Calculated properties

a capacitor at V = 0 (film: wurtzite Al0.67Sc0.33N (0001), both electrodes: TiN (111) with Ti termination) (rock-salt TiN strained to fit a film 16 cation layers thick, ordered alloy with the less common cation in zigzag chains, sharp interfaces, single domain, polarized away from the interface in question) was studied in r²SCAN+rVV10 (remark: not checked against measurements; the electrode is strained by up to 5.6%), where its areal density of contacts from the film's N to the electrode's Ti equals 25.3 per nm², its shortest length of contacts from the film's N to the electrode's Ti equals 2.23 Å, its mean length of contacts from the film's N to the electrode's Ti equals 2.31 Å, its areal density of contacts from the film's Al to the electrode's Ti equals 14.5 per nm², its shortest length of contacts from the film's Al to the electrode's Ti equals 2.63 Å and its mean length of contacts from the film's Al to the electrode's Ti equals 2.86 Å.